First-principles data

With GGA-PBEsol, we obtain for Al₂Hf₆N (Fm3̄m, no. 225) a net magnetization of 0.00 μB per atom. With r2SCAN+rVV10, we obtain for AuIn₅Se₈ (P4̄2m, no. 111) a ΔHf of -0.58 eV atom⁻¹. With r²SCAN, we obtain for the (021) surface plane of O₉Ru₃Sr (P2₁/m, no. 11) a r2SCAN molecular adsorption energy of H₂ of -0.13 eV. With an optimally tuned hybrid, we obtain for K₅O₄Sc (Pmmn, no. 59) a calculated band gap of 4.97 eV. Calculations on K2Ag2GeSe4 (Fddd) with HSE yield a calculated lowest direct bandgap of 2.11 eV. Calculations on elpasolite Cs₂F₆NaSm with G0W0@r2SCAN (remark: 4f levels left out) yield a minimum direct band gap Eg (G0W0 on r2SCAN) of 11.19 eV and a minimum direct gap minus fundamental gap from G0W0 on top of r2SCAN of 0.00 eV. Calculations on MnCo2Ga3 (P4/mmm) with r²SCAN yield a ΔHf of -0.17 eV atom⁻¹. Calculations on SbScSe₃ (P2₁/m, no. 11) with r2SCAN+D4 yield a volume per atom of 26.5 Å3/atom. With r²SCAN, we obtain for the (010) surface plane of Al₂Fe₃Si₃ (P1̄, no. 2) (without spin polarization) a WF of 4.79 eV. Calculations on Au₂F₈Zn (P2₁/c, no. 14) with r2SCAN+rVV10 yield a net magnetization of 0.00 μB per atom. With r2SCANh, we obtain for BiIn₇S₄₈Sc₂₄ (R3, no. 146) a ΔHf of -1.82 eV atom⁻¹. With r²SCAN, we obtain for Ge₂KLuO₆ (C2/c, no. 15) a ΔHf of -2.44 eV atom⁻¹. With r²SCAN, we obtain for Cs3NaAu3 (C2/m) a modulus of rigidity of 7 GPa and a Young's modulus of elasticity of 18 GPa. With HSE06 with spin-orbit coupling where it matters, over all directions, we obtain for GaO₆Sc₃ (R3̄, no. 148) an average electron effective mass of 3.08 mₑ. Calculations on the (112̄4) surface plane of B82-AlZr₂ with r2SCAN+rVV10 yield an E_surf of 2.09 J m⁻². Calculations on Al₂O₄Zn spinel with r2SCAN+rVV10 yield a calculated density of 4.65 g/cm3, an energy relative to the most stable decomposition products of -65 meV/atom and a cohesive energy of the solid of 5.88 eV atom⁻¹. As measured, it has a density of 4.62 g/cm³ (gahnite, 298 K). With r²SCAN, we obtain for the (100) surface plane of MgPb₁₅Te₁₆ (Im3̄m, no. 229) an E_surf of 0.22 J m⁻². Calculations on the (041) surface plane of Ag₅IrSc₆ (Cmmm, no. 65) with r²SCAN yield a WF of 3.14 eV. With r2SCAN+rVV10, we obtain for rock-salt TlCl (Fm-3m) a calculated density of 6.17 g/cm3, an energy relative to the most stable decomposition products of 37 meV/atom and a cohesive energy of the solid of 2.99 eV atom⁻¹. In experiments on it, the density is 6.37 g/cm³ (NaCl structure). In experiments on TlCl (Pm-3m), the cohesive energy is 508 kJ/mol (heats of formation). Calculations on Ge₇Pb (P4̄3m, no. 215) with r²SCAN yield a modulus of rigidity of 43 GPa and a Young's modulus of elasticity of 104 GPa. Calculations on Mn11Pd21 (P4/mmm) with GGA-PBEsol yield a modulus of rigidity of 76 GPa and a Young's modulus of elasticity of 199 GPa. With r²SCAN, we obtain for Hf₃N₄Y (R3̄m, no. 166) a calculated density of 11.57 g/cm3, an energy relative to the most stable decomposition products of 26 meV/atom, a cohesive energy of the solid of 7.22 eV atom⁻¹ and a density of states at the Fermi level of 0.27 per eV per atom. Calculations on GeIn₂N₄Zn (Pc, no. 7) (elements: metals) with r²SCAN yield a formation energy of the most stable exchange antisite pair of 0.33 eV. With GGA-PBEsol, we obtain for Mg₄NaPd₅ (P4/mmm, no. 123) a modulus of rigidity of 36 GPa and a Young's modulus of elasticity of 94 GPa. Calculations on Ni7GaAs2 (I4/mmm) with r²SCAN yield a volume per atom of 12.3 Å3/atom. With the study of adsorption in HSE06 (starting from r2SCAN's structures), we obtain for the (100) surface plane of O₈Pb₂Te₃ (Cmcm, no. 63) an E_ads of OH (HSE06) of 2.39 eV. Calculations on the (010) surface plane of La₃Sn₄ (Cmcm, no. 63) with r²SCAN yield a r2SCAN molecular adsorption energy of H₂O of -0.89 eV. Calculations on La₂O₁₂W₃ (C2/c, no. 15) with r²SCAN yield a net magnetization of 0.00 μB per atom. Calculations on the (120) surface plane of wolframite NiO₄W with r²SCAN yield an E_surf of 1.02 J m⁻². Calculations on InMg₃O₃₆V₁₆ (P1, no. 1) with HSE (remark: the magnetic order is undecided) yield a maximum magnetic moment on an individual atom of 1.31 Bohr magnetons, a magnetisation μ0M of 0.05 T and an energetic preference for ferromagnetism over the lowest-lying alternative ordering of -7 meV per magnetic atom. With r²SCAN, we obtain for CuPt-ordered InGaP2 (R3m) a calculated density of 4.46 g/cm3, an energy relative to the most stable decomposition products of 41 meV/atom and a cohesive energy of the solid of 3.41 eV atom⁻¹. Calculations on La2Y3Ru2 (C2/m) with r²SCAN yield a ΔHf of -0.28 eV atom⁻¹.